fluorinated (0001)-oriented α-phase Al2O3 with 15.3 bridging F nm⁻², loaded with 4.4 HF nm⁻², cell area 1.37 nm²
functional: HSE06//r2SCAN+rVV10
remark: a rebuilt layer, which a real surface needn't reach
E_vac(modified) − E_vac(unmodified), each relative to the potential deep in the slab: 0.19 eV

Ge(100)-(2×1), with one OH and one H on each dimer, and every OH on the same side of the row, after replacing 0.8 OH per nm² by Cl, 1.28 nm² cell
functional: HSE06//r2SCAN+rVV10
remark: r2SCAN+rVV10 missed its lab check on level shifts
E_vac(modified) − E_vac(unmodified), each relative to the potential deep in the slab: 0.29 eV